At the HSE06 level, AuPdLaCa in Amm2, #38 (remark: doubtful: it includes the strain energy of another functional's geometry) shows a ΔEf of -0.85 eV per atom. At the LDA level, MoZrS2Te2 in P3m1, #156 shows a ΔEf of -0.84 eV per atom. At the LDA level, GaMoTa2 in P4/mmm, #123 shows a ΔEf of -0.18 eV per atom. At the HSE06 level, Y4O in Pm-3m shows a ΔEf of -1.05 eV per atom. At the PBEsol level, GaHg2AgSe2S2 in Fmm2, #42 shows a ΔEf of -0.33 eV per atom. According to PET-OMat-S (machine-learned potential), ordered Sn0.25Ge0.625Si0.125 in P3m1, #156 has a ΔEf of 0.06 eV per atom. At the PBEsol level, Y6Ge2Te3Se in C2 shows a ΔEf of -1.41 eV per atom. At the SCAN level, Rh2Sc3 in P-3m1, #164 (remark: doubtful: it includes the strain energy of another functional's geometry) shows a ΔEf of -0.90 eV per atom. At the rVV10 level, MnSrAs in P4/nmm, #129 (remark: not the ground state) shows a ΔEf of -0.49 eV per atom. According to PBEsol+SOC, ordered Rb1.5K0.5Po in P-4m2, #115 (remark: doubtful: it includes the strain energy of another functional's geometry) has a ΔEf of -0.79 eV per atom. At the r2SCAN level, Sn2CuBeAs4 in I-42m, #121 shows a ΔEf of -0.12 eV per atom. At the MS2 level, Lu2SSe2 in Immm, #71 (remark: doubtful: it includes the strain energy of another functional's geometry) shows a ΔEf of -1.94 eV per atom. According to SCAN, Ti3CoIr2Al6 in Cmmm (remark: doubtful: it includes the strain energy of another functional's geometry) has a ΔEf of -0.74 eV per atom. According to r²SCAN+rVV10, AlIn3As2Sb2 in Cmm2, #35 has a ΔEf of -0.28 eV per atom. At the SevenNet-0+D3(BJ) (machine-learned potential) level, PbCsBr3 in I4/mcm, #140 shows a ΔEf of -1.54 eV per atom. According to r²SCAN-L, ordered HfS1.5Te0.5 in P3m1, #156 (remark: doubtful: it includes the strain energy of another functional's geometry) has a ΔEf of -1.55 eV per atom. According to r²SCAN+rVV10, Sn2Ag in R-3m, #166 has a ΔEf of 0.11 eV per atom. According to HSE06, AgMgNaF6 in P312, #149 has a ΔEf of -2.12 eV per atom. At the WC level, NiCN2 in R-3m, #166 (remark: doubtful: it includes the strain energy of another functional's geometry) shows a ΔEf of 0.17 eV per atom. At the LAK level, HgNa2K2As2 in R-3m, #166 shows a ΔEf of -0.45 eV per atom. According to PBEsol, AlGa3PAs3 in Amm2, #38 has a ΔEf of -0.36 eV per atom. At the r²SCAN+D3(BJ) level, wurtzite AlSb (remark: doubtful: it includes the strain energy of another functional's geometry) shows a ΔEf of -0.23 eV per atom. Measurements on AlSb (cubic, F-43m) find a formation enthalpy of -50.2 kJ/mol, or -0.26 eV/atom (298 K). At the PET-OMat-S (machine-learned potential) level, SnInAgTe4 in I-4, #82 shows a ΔEf of -0.24 eV per atom. According to HSE06, TiReB2 in Amm2, #38 has a ΔEf of -0.82 eV per atom. According to r2SCAN, Al4NP3 in P-4m2, #115 has a ΔEf of -0.78 eV per atom. According to PBEsol, Pt5Ag in P4/mmm, #123 has a ΔEf of 0.01 eV per atom. According to PBEsol, GaIn6As7 in R3m, #160 has a ΔEf of -0.20 eV per atom. At the r²SCAN+D3(BJ) level, PdRaO3 in P6_3mc, #186 shows a ΔEf of -1.63 eV per atom. At the r²SCAN+SOC level, B3P2Bi in P3m1, #156 shows a ΔEf of 0.20 eV per atom. At the PET-MAD-S 1.6 (machine-learned potential) level, Al3BN2As2 in Cm shows a ΔEf of -0.62 eV per atom. At the AM05 level, AlGa3In3Sb7 in R3m, #160 (remark: doubtful: it includes the strain energy of another functional's geometry) shows a ΔEf of -0.09 eV per atom. At the LDA level, Hg4C4PN7 in P1 (remark: doubtful: it includes the strain energy of another functional's geometry) shows a ΔEf of 0.34 eV per atom.